Simulation summary

We ran WC on titanium molybdenum nitride (Ti3MoN4) in R-3m (+3% equibiaxial strain in (0001)) and found that its computed band gap is 0.0 eV.
We ran DFT-HSE06 on the Ga-Mg-Bi compound Ga2Mg5Bi in I4/mmm (+1.6% biaxial strain parallel to (001), zero out-of-plane strain) and found that its computed band gap is 0.0 eV.
When NaICl2 in P6_3/mmc is calculated with DFT-PBEsol, the computed band gap is 1.3 eV.
We ran MS2 on Ba2CaNAs in P4/mmm and found that its computed band gap is 0.0 eV.
When strontium gold lead germanide (SrAuPb2Ge) in I4mm is calculated with DFT-HSE06, the computed band gap is 0.0 eV.
We ran TM on titanium niobium molybdenum sulfide (TiNb2MoS8) in Imm2 and found that its computed band gap is 0.0 eV.
When GeBi2Te4 in I-4m2 is calculated with DFT-r2SCAN, the computed band gap is 0.0 eV. In the lab, GeBi2Te4 (trigonal, R-3m) shows a band gap of 0.19 eV.
We ran PBEsol+DMFT on the Ti-Fe-Co compound Ti3Fe2Co in Cm and found that its computed band gap is 0.0 eV.
When Sc3GaSb4Se4Te8 in Pm is calculated with r2SCAN0 (remark: doubtful), the computed band gap is 0.6 eV.
We ran SCAN+rVV10 on C3H12InN in R3m (at 3 GPa) and found that its computed band gap is 5.0 eV.
When CsUCuSe3 in Cmcm is calculated with DFT-r2SCAN, the computed band gap is 0.4 eV.
We ran rev-vdW-DF2 on Hg2Ga2S3Se in R3m and found that its computed band gap is 0.0 eV.
We ran HSE12 on paratellurite (TeO2) and found that its computed band gap is 4.5 eV. In experiments on TeO2 (P41212), the optical gap is 3.75 eV (α).
When the Zr-Rh-Pd-Al compound Zr3Rh2PdAl3 in P-62m is calculated with PBEsol+DMFT, the computed band gap is 0.0 eV.
When the U-Ag-Al compound UAgAl in P6_3/mmc is calculated with DFT-HSE06, the computed band gap is 0.0 eV.
When CsNiRhCl6 in P-31m (+4.5% shear strain between [11-20] and [1-100]) is calculated with BEEF-vdW, the computed band gap is 0.0 eV.